orthorhombic AsNiSb in Pmn2$_1$, no. 31 / DFT-PBEsol / elastic Debye temperature 325.6 K
orthorhombic lanthanum cuprate in Cmce, no. 64, point defect Cd$_{\mathrm{La}}$, on 1 of 8 sublattice sites / DFT-r2SCAN (remark: doubtful: the average over energy may be far from the value at the Fermi level itself, and can even change the other way) / density of states within about 0.4 eV of the Fermi level 0.152 states/eV per atom
tetragonal GePd$_5$Sn in P4/mmm, no. 123, point defect V$_{\mathrm{Pd}}$[0] (11-fold site), supercell of 28 atoms / BEEF-vdW / density of states within about 0.4 eV of the Fermi level 0.255 states/eV per atom
tetragonal Mn$_4$Nb$_5$W in P4/mmm, no. 123 / DFT-PBEsol / energy of formation -0.10 eV per atom